DFT results

We ran HSE06@PBE on a sheet of SnGePI [Pmn21] (1 layer) and found that its valence band maximum below the vacuum level is 5.42 eV. We ran r²SCAN on CaH<sub>2</sub>GeO<sub>4</sub> [I-42d] and found that its average electron effective mass is 0.44 m_e. We ran r²SCAN on PtCu<sub>5</sub> [C2/m] and found that its formation enthalpy is -0.10 eV per atom. When ordered In<sub>0.2</sub>Ga<sub>0.8</sub>P<sub>0.4</sub>Sb<sub>0.6</sub> [Imm2] is calculated with PET-MAD-S 1.6 (machine-learned potential), the K<sub>0</sub> is 56 GPa.